Formula  Case  Theory  Remark  Calculated gap between the highest occupied and lowest unoccupied levels of the unreacted thin slab (surface states included) [eV]  E_HOMO − E_vac of the slab before the reaction step [eV]  Vacuum-referenced LUMO level of the slab prior to the reaction [eV]
SiO₂(0001) (α-quartz, bare, siloxane termination)  reaction ZrCp(NMe2)3 → Zr(C5H5)(NMe2)2* + NMe2* (dissociative adsorption), 1.44 nm² surface cell  HSE06-D3(BJ)//r2SCAN+rVV10  one edge is a state of the slab's back  7.71  -9.71  -2.00